Task: estimate the r²SCAN result for RbNb(PO4)2 (C2/c).
Answer: net magnetic moment 0.00 μB/atom

Q: What does r²SCAN give for rhombohedral AgClCs2 (R-3m)?
A: The density is 3.51 g/cm³, the energy above competing phases is 97 meV/atom and the cohesive energy is 2.41 eV/atom.

Task: estimate the r²SCAN result for orthorhombic GaO3Pr (Pnma).
Answer: formation energy -2.90 eV/atom

Q: What does r2SCAN+rVV10 give for orthorhombic LuS3 (Cmcm)?
A: The net magnetic moment is 0.00 μB/atom.

Q: What does r2SCAN+rVV10 give for rhombohedral HfI6Sc (R3)?
A: The spin polarisation of the current, negative for the minority spin is 100 %, the root-mean-square Fermi velocity is 1.40 10⁵ m/s, the lowest plasma frequency of any direction is 0.45 eV, the resistivity times mean free path is 76.8 10⁻¹⁶ Ω m², the resistivity times mean free path, along the best axis is 56.1 10⁻¹⁶ Ω m² and the resistivity times mean free path, along the worst axis is 295.7 10⁻¹⁶ Ω m².

Task: estimate the r2SCAN+rVV10 result for monoclinic KMo3O9 (C2/m).
Answer: ratio of the highest to the middle plasma frequency 4.4

Task: estimate the r2SCAN+rVV10 result for cubic CuLi2Sb (F-43m).
Answer: net magnetic moment 0.00 μB/atom

Q: What does r²SCAN give for hexagonal CW (P6_3/mmc)?
A: The formation energy is -0.09 eV/atom.
As measured, CW (hexagonal, P-6m2) has a formation enthalpy of -38.1 kJ/mol (298 K, error above 10%).

Task: estimate the HSE result for HgCdI4 (P-4m2).
Answer: calculated band gap 2.40 eV

Q: What does HSE give for orthorhombic As2ClHg4I (Pmma)?
A: The calculated band gap is 1.17 eV.

Q: What does phonons alone in PBEsol, with the spins held in order, at 300 K give for orthorhombic B4Mn3 (Immm)?
A: The phonon-limited resistivity at 300 K is 33.83 μΩ cm and the phonon-limited mean free path of electrons at 300 K is 3.2 nm.
As measured, B4Mn3 (Immm) has a resistivity of 62 μΩ cm (293 K).

Q: What does r²SCAN give for rhombohedral AgF6Ta (R-3)?
A: The formation energy is -2.94 eV/atom.